Within DD-PBE0 on HSE06 geometries, a substitutional B impurity at the Si site ($\mathrm{B_{Si}}$) in beta-SiC (3C polytype, charge 0, spin 1/2, about C3v symmetry, nucleus: Si with 4 C at 1.86 to 1.90 Å, 1.86 Å from the atom with the most spin, mean of 3 alike) is found to have a ∫(ρ↑ − ρ↓) dV over the atom's Voronoi cell of 0.007 electrons. Nb on Si's site in diamond cubic Si (space group Fd-3m) (charge 0, spin 1/2, about D2d symmetry, nucleus: Si with 4 Si at 2.35 to 2.36 Å, 3.84 Å from the atom with the most spin, mean of 4 alike) was studied in DD-PBE0 on HSE06 geometries, where its ∫(ρ↑ − ρ↓) dV over the atom's Voronoi cell equals 0.000 electrons. Within DD-PBE0 on HSE06 geometries, the vacancy–vacancy complex ($\mathrm{V_{Hf}}$–$\mathrm{V_{O}}$) in ferroelectric orthorhombic HfO$_2$ (charge -3, spin 1/2, on the O site with 3 Hf at a mean 2.10 Å, about C1 symmetry, nucleus: Hf with 7 O at 2.04 to 2.27 Å, 3.52 Å from the atom with the most spin) (remark: the electron may be partly the host's own) is found to have a ∫(ρ↑ − ρ↓) dV over the atom's Voronoi cell of 0.010 electrons.